Calculated properties

* gaseous TeH(OMe)⁺, doublet, cation of: hydrido(methoxo)tellurium: ωB97X-D3(BJ) ZPE 1.327 eV, lowest harmonic wavenumber ν̃_min 25 cm-1, highest harmonic frequency ω_max 3207 cm-1
* gaseous SiCl2(C2H4), name: dichloro(ethylene)silicon: ωB97X-D3(BJ) ZPE 1.571 eV